First-principles data

According to SevenNet-0 (machine-learned potential), ScInGa2O6 in R3 has a mean atomic volume of 11.3 Å³/atom.